Simulation summary

formula & case & method & remark & result \\
\hline
amorphous InGaZnO4 & O atom (neighbours Ga at 1.91 Å (which has 3 O), Zn at 2.02 Å (4 O), Zn at 2.07 Å (4 O), Zn at 2.08 Å (4 O); 2.74 Å from the defect) at an O vacancy (charge 0; the missing O was bonded to 2 Ga and 1 Zn; nearest metals Ga at 1.4 Å, Ga at 1.5 Å, Zn at 2.8 Å, In at 2.9 Å and In at 3.4 Å), 1 eV broadening, energy scale calibrated to ZnO's measured peak & LAK with a full core hole on r2SCAN geometries & such values missed their lab check; a learned potential made the glass; includes a lasting rearrangement of the glass & onset of the O K-edge absorption (where the cross-section reaches 0.25 Mb) 531.98 eV; centroid of the O K-edge absorption (over 528 to 548 eV) 538.48 eV; peak energy of the O K-edge absorption (1st of 3 peaks) 534.0 eV; peak energy of the O K-edge absorption (2nd of 3 peaks) 537.4 eV; peak energy of the O K-edge absorption (3rd of 3 peaks) 546.1 eV \\
amorphous In-Zn oxide (In:Zn = 1:1) & O atom (neighbours Zn at 1.95 Å (which has 5 O), Zn at 2.02 Å (4 O), In at 2.16 Å (4 O), In at 2.17 Å (5 O)), defect-free, quenched sample 2, 1 eV broadening, energy scale calibrated to ZnO's measured peak & r2SCAN with half a core hole & such values missed their lab check; a learned potential made the glass & onset of the O K-edge absorption (where the cross-section reaches 0.25 Mb) 531.74 eV; centroid of the O K-edge absorption (over 528 to 548 eV) 538.57 eV; peak energy of the O K-edge absorption (1st of 3 peaks) 533.5 eV; peak energy of the O K-edge absorption (2nd of 3 peaks) 537.9 eV; peak energy of the O K-edge absorption (3rd of 3 peaks) 545.3 eV \\
amorphous indium gallium zinc oxide with an atomic ratio of In:Ga:Zn = 1:2:1 & O atom (neighbours Ga at 1.85 Å (which has 4 O), Zn at 1.91 Å (4 O), In at 2.15 Å (6 O)), defect-free, quenched sample 1, 1 eV broadening, energy scale calibrated to ZnO's measured peak & r2SCAN with a full core hole & such values missed their lab check; a learned potential made the glass & onset of the O K-edge absorption (where the cross-section reaches 0.25 Mb) 532.45 eV; centroid of the O K-edge absorption (over 528 to 548 eV) 538.23 eV; peak energy of the O K-edge absorption (1st of 3 peaks) 534.1 eV; peak energy of the O K-edge absorption (2nd of 3 peaks) 536.0 eV; peak energy of the O K-edge absorption (3rd of 3 peaks) 543.4 eV \\
amorphous indium gallium zinc oxide with an atomic ratio of In:Ga:Zn = 5:1:3 & O atom (neighbours Ga at 1.84 Å (which has 4 O), Ga at 1.91 Å (3 O), In at 2.16 Å (6 O); 3.09 Å from the defect) at an O vacancy (charge 0; the missing O was bonded to 2 In, 1 Ga and 1 Zn; nearest metals Ga at 1.7 Å, Zn at 1.7 Å, In at 2.5 Å, In at 3.0 Å and Ga at 3.5 Å), 1 eV broadening, energy scale calibrated to ZnO's measured peak & r2SCAN with a full core hole & such values missed their lab check; a learned potential made the glass & onset of the O K-edge absorption (where the cross-section reaches 0.25 Mb) 532.10 eV; centroid of the O K-edge absorption (over 528 to 548 eV) 538.54 eV; peak energy of the O K-edge absorption (1st of 4 peaks) 535.4 eV; peak energy of the O K-edge absorption (2nd of 4 peaks) 536.9 eV; peak energy of the O K-edge absorption (3rd of 4 peaks) 538.7 eV; peak energy of the O K-edge absorption (4th of 4 peaks) 545.7 eV \\
amorphous indium gallium zinc oxide with an atomic ratio of In:Ga:Zn = 1:1:4 & O atom (neighbours Ga at 1.87 Å (which has 4 O), Zn at 2.01 Å (5 O), Zn at 2.02 Å (4 O), Zn at 2.09 Å (4 O)), defect-free, quenched sample 3, 1 eV broadening, energy scale calibrated to ZnO's measured peak & r2SCAN with a full core hole & such values missed their lab check; a learned potential made the glass & onset of the O K-edge absorption (where the cross-section reaches 0.25 Mb) 532.51 eV; centroid of the O K-edge absorption (over 528 to 548 eV) 538.66 eV; peak energy of the O K-edge absorption (1st of 3 peaks) 534.5 eV; peak energy of the O K-edge absorption (2nd of 3 peaks) 539.3 eV; peak energy of the O K-edge absorption (3rd of 3 peaks) 542.3 eV \\
indium gallium oxide (amorphous, 3 In per 1 Ga) & O atom (of a hydroxyl; neighbours In at 2.18 Å (which has 6 O), In at 2.21 Å (5 O), In at 2.24 Å (6 O); H at 0.988 Å; 0.99 Å from the defect) at interstitial H (charge +1; as a hydroxyl; nearest metals In at 2.5 Å, In at 2.6 Å, In at 2.8 Å, In at 2.9 Å and In at 2.9 Å), 1 eV broadening, energy scale calibrated to ZnO's measured peak & r2SCAN with a full core hole & such values missed their lab check; a learned potential made the glass & onset of the O K-edge absorption (where the cross-section reaches 0.25 Mb) 533.51 eV; centroid of the O K-edge absorption (over 528 to 548 eV) 539.39 eV; peak energy of the O K-edge absorption (1st of 2 peaks) 535.5 eV; peak energy of the O K-edge absorption (2nd of 2 peaks) 539.6 eV \\
amorphous indium gallium zinc oxide with an atomic ratio of In:Ga:Zn = 3:1:1 & O atom (neighbours In at 2.10 Å (which has 5 O), In at 2.16 Å (4 O), In at 2.26 Å (6 O), In at 2.45 Å (6 O); 2.27 Å from the defect) at an O vacancy (charge +2; the missing O was bonded to 3 In; nearest metals In at 2.1 Å, In at 2.2 Å, In at 2.3 Å, In at 3.2 Å and In at 3.3 Å), 1 eV broadening, energy scale calibrated to ZnO's measured peak & r2SCAN with half a core hole & such values missed their lab check; a learned potential made the glass & onset of the O K-edge absorption (where the cross-section reaches 0.25 Mb) 530.54 eV; centroid of the O K-edge absorption (over 528 to 548 eV) 538.20 eV; peak energy of the O K-edge absorption (1st of 3 peaks) 532.9 eV; peak energy of the O K-edge absorption (2nd of 3 peaks) 538.3 eV; peak energy of the O K-edge absorption (3rd of 3 peaks) 541.1 eV \\
indium zinc oxide (amorphous, 1 In per 3 Zn) & O atom (of those within 4 Å) whose 1s level changes most at an O vacancy (charge +2) & r2SCAN with half a core hole & such values missed their lab check; a learned potential made the glass; some sites include a lasting rearrangement of the glass & onset of the O K-edge absorption (where the cross-section reaches 0.25 Mb, with 1 eV broadening, calibrated to ZnO's measured peak, mean over 16 sites) 531.26 eV; onset of the O K-edge absorption (where the cross-section reaches 0.25 Mb, with 1 eV broadening, calibrated to ZnO's measured peak, lowest of 16 sites) 530.68 eV; onset of the O K-edge absorption (where the cross-section reaches 0.25 Mb, with 1 eV broadening, calibrated to ZnO's measured peak, highest of 16 sites) 531.65 eV; scatter (1σ) of the onset of the O K-edge absorption (over 16 sites) 0.27 eV; onset of the O K-edge absorption (where the cross-section reaches 0.25 Mb, with 1 eV broadening, calibrated to ZnO's measured peak, mean over the 4 sites where it's bonded to 2 In and 2 Zn) 531.22 eV; onset of the O K-edge absorption (where the cross-section reaches 0.25 Mb, with 1 eV broadening, calibrated to ZnO's measured peak, mean over the 6 sites where it's bonded to 1 In and 3 Zn) 531.44 eV \\
In$_2$O$_3$ with an amorphous structure & O atom (neighbours In at 2.06 Å (which has 6 O), In at 2.07 Å (5 O), In at 2.23 Å (6 O)), defect-free, quenched sample 4, 1 eV broadening, energy scale calibrated to ZnO's measured peak & r2SCAN with a full core hole & such values missed their lab check; a learned potential made the glass & onset of the O K-edge absorption (where the cross-section reaches 0.25 Mb) 531.12 eV; centroid of the O K-edge absorption (over 528 to 548 eV) 538.13 eV; peak energy of the O K-edge absorption (1st of 2 peaks) 533.5 eV; peak energy of the O K-edge absorption (2nd of 2 peaks) 537.6 eV \\
amorphous indium gallium zinc oxide with an atomic ratio of In:Ga:Zn = 4:2:3 & O atom (of a hydroxyl; neighbours Zn at 2.00 Å (which has 4 O), In at 2.13 Å (6 O), In at 2.22 Å (6 O); H at 1.026 Å; 1.03 Å from the defect) at interstitial H (charge +1; as a hydroxyl; nearest metals Zn at 2.2 Å, Zn at 2.6 Å, In at 2.6 Å, In at 2.7 Å and In at 2.8 Å), 1 eV broadening, energy scale calibrated to ZnO's measured peak & r2SCAN with half a core hole & such values missed their lab check; a learned potential made the glass & onset of the O K-edge absorption (where the cross-section reaches 0.25 Mb) 533.57 eV; centroid of the O K-edge absorption (over 528 to 548 eV) 540.32 eV; peak energy of the O K-edge absorption (1st of 2 peaks) 536.8 eV; peak energy of the O K-edge absorption (2nd of 2 peaks) 541.6 eV \\